a film of Si3Ge (210) [diamond structure (310)] on MgMoO4 (110) was studied in r2SCAN+rVV10 with HSE06 band edges (remark: this method missed its lab check), where its valence band offset of Si3Ge with respect to MgMoO4 equals 4.38 eV and its conduction band offset of Si3Ge with respect to MgMoO4 equals 0.09 eV.